Task: estimate the r2SCAN+rVV10 result for Ba6PdP2 (#12).
Answer: energy of formation -0.81 eV per atom

Task: estimate the GW (G₀W₀@r2SCAN) result for BaErCuS3 (Cmcm) (remark: 4f levels left out).
Answer: theoretical band gap 2.45 eV

Q: What does GW (G₀W₀@r2SCAN) give for Cu2ZnSiS4 (#7)?
A: The theoretical band gap is 3.09 eV.
Experimentally, Cu2ZnSiS4 (α) has a band gap of 3.0 eV (approximate value).

Q: What does r2SCAN with HSE06 band edges give for F on O's site in monoclinic AlNbO4 (C2/m) (site 4i at 0.14 0 0.03, in the growth that favours it most)?
A: The formation energy with Fermi level in mid gap is -0.85 eV.

Task: estimate the r2SCAN with HSE06 band edges result for substitutional Ga on the Al site in Al2O3 (#60) (at the chemical potential limit most favorable to the defect).
Answer: formation energy with Fermi level at valence band top (charge 0) 0.42 eV

Task: estimate the r2SCAN meta-GGA result for TaVMoO6 (P-31c).
Answer: Curie temperature 324 K, spin wave stiffness 210 meV Å² and exchange stiffness 3.4 pJ/m

Task: estimate the r2SCAN meta-GGA result for MnPd3Au2 (#65).
Answer: field gradient Vzz (Au) -5.38 ×10²¹ V/m² and field gradient's asymmetry (Au) 0.53

Q: What does r2SCAN with HSE06 band edges give for substitutional Nb on the Zr site in ordered Hf0.75Zr0.25O2 (#1) (at the chemical potential limit most favorable to the defect)?
A: The formation energy with Fermi level in mid gap is -0.51 eV.

Q: What does r2SCAN+rVV10 give for SnSb4Te7 (#164)?
A: The field gradient Vzz (Sn) is 0.39 ×10²¹ V/m².

Q: What does r2SCAN+U+rVV10 give for TlFe2SnCl8 (#1)?
A: The electron density of states mass is 21 m_e, the effective density of conduction states at 300 K is 2.5e+21 per cm³, the distance to the next conduction band of its spin is 0.01 eV, the hole mass is 9.5 m_e, the hole density of states mass is 5.8 m_e and the effective density of valence states at 300 K is 3.5e+20 per cm³.

Q: What does r2SCAN+rVV10 give for the tetragonal TaP(001)/orthorhombic MgGeN2(100) interface (remark: this method failed a lab check: work of separation)?
A: The work of separation is 1.55 J/m².

Q: What does DD-RSH-CAM give for the Sc self-interstitial in Sc6MoO12 (#148) (remark: further charges may be stable)?
A: The transition level above valence band (+2/+1) is 3.35 eV and the transition level below conduction band (+2/+1) is 1.30 eV.

Task: estimate the r2SCAN + SOC result for VPd14Al (#123).
Answer: magnetic anisotropy constant -0.036 MJ/m³ and magnetic anisotropy energy -0.053 meV per magnetic atom

Q: What does r2SCAN + SOC give for Cr2NiRh2 (#12)?
A: The orbital moments (spins along [0.83 0 1], Cr) is 0.004 μB, the orbital moments (spins along [0.83 0 1], Rh) is 0.011 μB and the orbital moments (spins along b, Cr) is 0.009 μB.

Task: estimate the r2SCAN+rVV10 result for Ba6AsN (#12).
Answer: plasma frequency 0.66 eV, rms Fermi velocity 2.28 ×10⁵ m/s, resistivity times mean free path 271 ×10⁻¹⁶ Ω m², lowest plasma frequency 0.43 eV, highest plasma frequency 0.77 eV and resistivity times mean free path along best axis 209 ×10⁻¹⁶ Ω m²

Task: estimate the r2SCAN+rVV10 with HSE06 band edges result for the cubic GaSb(100)/tetragonal BiOF(001) interface (remark: this method missed its lab check).
Answer: conduction offset (film less substrate) 0.70 eV

Task: estimate the r2SCAN meta-GGA result for Cu2PS4 (#121).
Answer: elastic constant (C66) 17.7 GPa

Task: estimate the HSE06 + SOC result for holes in Sr6SnO8 (Fm-3m).
Answer: highest power factor over relaxation time (300 K) 24 ×10¹⁰ W/(m K² s), highest power factor over relaxation time (600 K) 34 ×10¹⁰ W/(m K² s) and highest power factor over relaxation time (900 K) 39 ×10¹⁰ W/(m K² s)

Task: estimate the r2SCAN + SOC result for LaMnFeGe2 (I-4m2).
Answer: orbital moments (spins along b, Mn) 0.010 μB, orbital moments (spins along b, Fe) 0.070 μB, orbital moments (spins along [−0.94 0 1], Mn) 0.016 μB and orbital moments (spins along [−0.94 0 1], Fe) 0.075 μB

Q: What does r2SCAN meta-GGA give for ordered Mg0.5Cd0.5S (#8)?
A: The rms displacement along one axis at 0 K (Mg) is 0.060 Å, the rms displacement along one axis at 0 K (Cd) is 0.046 Å and the rms displacement along one axis at 0 K (S) is 0.054 Å.

Q: What does r2SCAN meta-GGA give for CoPd7 (#225)?
A: The colour CIELAB (L*) is 86, the colour CIELAB (a*) is 1, the colour CIELAB (b*) is 4 and the colour CIELAB (C*) is 4.

Task: estimate the r2SCAN + SOC result for FeRh8 (#139).
Answer: orbital moments (spins along c, Fe) 0.062 μB and orbital moments (spins along a, Fe) 0.061 μB

Task: estimate the DD-RSH-CAM result for substitutional Li on the Mg site in MgO (remark: further charges may be stable).
Answer: transition level above valence band (+1/0) 1.49 eV and transition level below conduction band (+1/0) 7.07 eV

Task: estimate the r2SCAN + SOC result for MnNi15Sb4 (#123).
Answer: magnetic anisotropy constant 0.30 MJ/m³, magnetic anisotropy energy 0.23 meV per magnetic atom, magnetic anisotropy field 2.4 T, magnetic hardness parameter 1.91 and bound on the energy product 21 kJ/m³